{"formula": "HfO2", "sg": "Pca21", "case": "W migration by the vacancy mechanism, path: the lowest for long-range travel along one line, on Hf's site, paired with a vacancy of Hf, charge -2", "xc": "HSE06 hybrid DFT", "remark": "not checked against measurements", "migration energy barrier [eV]": 2.98}
{"formula": "3C-CSi", "sg": "No. 216", "case": "diffusion of C-site B via C vacancies, path: the lowest for long-range travel, charge +1", "xc": "DFT (PBEsol)", "remark": "not checked against measurements", "migration energy barrier [eV]": 5.08, "ΔVm (> 0 if the migration barrier rises under compression) [Å^3]": 2.7, "minimum ∂Em/∂ε_biax over orientations, (001) plane, tensile strain positive [meV/%]": -221, "highest slope of migration energy vs. tensile biaxial strain in the (001) plane among hop orientations [meV/%]": 289, "minimum strain derivative of the migration barrier over orientations, uniaxial stress along [110] (tensile strain positive) [meV/%]": -184, "max. dE_m/dε over orientations (uniaxial stress ∥ [110], tensile ε > 0) [meV/%]": 163}
{"formula": "tetragonal Al₃Os₂", "sg": "No. 139", "case": "interstitial Al (Alᵢ)", "xc": "DFT (PBEsol)", "remark": "the same calculation in r2SCAN missed its lab check on diffusion in compounds; a lower path may exist; uses lower magnetic states in which it wasn't relaxed", "migration energy Em (∥ c) [eV]": 1.94, "Ea of diffusion along [001], formation energy included, stoichiometric material at 300 °C [eV]": 7.07}
{"formula": "diffusion of the Al vacancy along the coincidence interface of NiAl(110) with two sheets of graphene", "case": "surface cell ratio 9:20, relative rotation 30°, residual graphene strain 0.8% / -1.2%", "xc": "RPBE+D4", "remark": "the same calculation in r2SCAN missed its lab check; an idealized interface", "migration barrier along [001] [eV]": 1.15, "migration barrier along [11̄0] [eV]": 1.63, "migration barrier along the easiest direction, referenced to bulk [eV]": -0.86, "migration barrier in the easiest direction minus the bulk's, plus the segregation energy [eV]": -0.75}
{"formula": "diffusion of the interstitial H in bulk L12 Al3Sc", "xc": "RPBE", "remark": "not checked against measurements", "activation energy for migration [eV]": 0.14}
{"formula": "tetragonal NTi₂", "sg": "No. 136", "case": "diffusion of interstitial Si", "xc": "HSE06 on r2SCAN geometries", "remark": "not checked against measurements; a lower, disordered structure isn't counted; a hybrid on so coarse a k-mesh is unreliable in a metal", "migration energy along [001] [eV]": 0.56}
{"formula": "the Al adatom on Al/Au-terminated P21/m AuAl(10-1)", "case": "ideal cut, lowest-energy termination, cell with β = 92°", "xc": "RPBE", "remark": "the same calculation in r2SCAN missed its lab check on pure metals' adatoms; a lower path may exist; may depend on the cell's size; this ideal face wouldn't be stable in equilibrium", "migration energy barrier transverse to [010] [eV]": 0.93}
{"formula": "fcc Pt", "case": "diffusion of Pt-site Mg via Pt vacancies, path: the lowest for long-range travel", "xc": "RPBE", "migration energy barrier [eV]": 1.10}